DFT results

V₂Al₃ in #12; LDA; density of states within about 0.2 eV of the Fermi level 0.414 states/eV per atom
MgAgZn₂ in #139; PBEsol; density of states within about 0.2 eV of the Fermi level 0.255 states/eV per atom; mean Fermi velocity 10.36 10⁵ m/s; shear modulus (Hill average) 28.16 GPa; Young's modulus (Hill average) 75.66 GPa; elastic constant C11 103.0 GPa; elastic constant C12 69.82 GPa